DFT results

boron nitride, recoil event initiated on the boron sublattice, hexagonal BN structure, bonded to 3 N, 192-atom cell at 0 K, at r2SCAN+rVV10's lattice, kicked about 3° off [-1010], 3° from pointing at a bonded neighbour, on a line that passes 0.1 Å from the N atom 1.4 Å ahead; r²SCAN molecular dynamics; greatest kinetic energy of any other atom (after a recoil of 11.9 eV): 6.5 eV; greatest kinetic energy of any other atom (after a recoil of 17.2 eV): 10.3 eV; greatest kinetic energy of any other atom (after a recoil of 20.6 eV): 12.7 eV; greatest kinetic energy of any other atom (after a recoil of 24.8 eV): 16.2 eV; greatest kinetic energy of any other atom (after a recoil of 29.7 eV): 20.1 eV; greatest kinetic energy of any other atom (after a recoil of 35.7 eV): 25.1 eV
AlSb in F-43m, recoiling Sb atom, bonded to 4 Al, 144-atom cell at 0 K, kicked along [0.32 -0.48 1], 26° from pointing at a bonded neighbour, on a line that passes 1.2 Å from the Al atom 2.4 Å ahead; r²SCAN molecular dynamics; greatest kinetic energy of any other atom (after a recoil of 6.91 eV): 1.9 eV; greatest kinetic energy of any other atom (after a recoil of 8.29 eV): 2.2 eV; greatest kinetic energy of any other atom (after a recoil of 9.95 eV): 2.7 eV; greatest kinetic energy of any other atom (after a recoil of 11.9 eV): 3.3 eV; greatest kinetic energy of any other atom (after a recoil of 13.1 eV): 3.6 eV; greatest kinetic energy of any other atom (after a recoil of 14.3 eV): 3.9 eV
cubic aluminum arsenide in F-43m, #216, recoil event initiated on the aluminum sublattice, bonded to 4 As, 144-atom cell at 0 K, kicked along [1 1 0.17], 28° from pointing at a bonded neighbour, on a line that passes 0.5 Å from the Al atom 4.0 Å ahead; r²SCAN molecular dynamics; greatest kinetic energy of any other atom (after a recoil of 17.2 eV): 4.1 eV
hafnium oxide, recoil event initiated on the oxygen sublattice, monoclinic baddeleyite structure, axes a < b < c, β = 99°, bonded to 3 Hf, 192-atom cell at 0 K, kicked along [1 -0.98 0.34], 17° from pointing at a bonded neighbour, on a line that passes 0.6 Å from the Hf atom 2.0 Å ahead; r²SCAN molecular dynamics (remark: the pseudopotentials are a few % off in the closest collision); greatest kinetic energy of any other atom (after a recoil of 39.1 eV): 6.9 eV; greatest kinetic energy of any other atom (after a recoil of 42.8 eV): 7.6 eV
Al2O3, recoiling Al atom, corundum structure, bonded to 6 O, 190-atom cell at 0 K, kicked along [0.22 -0.47 0.25 1], 41° from pointing at a bonded neighbour, on a line that passes 0.7 Å from the Al atom 2.6 Å ahead; r²SCAN molecular dynamics; greatest kinetic energy of any other atom (after a recoil of 29.7 eV): 12.1 eV; greatest kinetic energy of any other atom (after a recoil of 35.7 eV): 16.0 eV; greatest kinetic energy of any other atom (after a recoil of 39.1 eV): 18.1 eV; greatest kinetic energy of any other atom (after a recoil of 42.8 eV): 20.4 eV
hexagonal gallium nitride in P63mc, #186, recoil event initiated on the gallium sublattice, wurtzite structure, bonded to 4 N, 192-atom cell at 0 K, kicked about 3° off the line of one of its bonds, towards that neighbour, 3° from pointing at a bonded neighbour, 108° from the c axis, on a line that passes 0.1 Å from the N atom 1.9 Å ahead; r²SCAN molecular dynamics; greatest kinetic energy of any other atom (after a recoil of 29.7 eV): 12.2 eV
cubic gallium arsenide in F-43m, #216, recoil event initiated on the arsenic sublattice, bonded to 4 Ga, 144-atom cell at 0 K, kicked about 3° off [110], 33° from pointing at a bonded neighbour, on a line that passes 0.2 Å from the As atom 4.0 Å ahead; r²SCAN molecular dynamics; greatest kinetic energy of any other atom (after a recoil of 15.7 eV): 4.1 eV
aluminum fluoride, recoil event initiated on the aluminum sublattice, α-AlF3 structure, bonded to 6 F, 176-atom cell at 0 K, kicked along [-0.73 1 -0.27 0.68], 43° from pointing at a bonded neighbour, on a line that passes 0.8 Å from the F atom 3.6 Å ahead; r²SCAN molecular dynamics; greatest kinetic energy of any other atom (after a recoil of 29.7 eV): 3.1 eV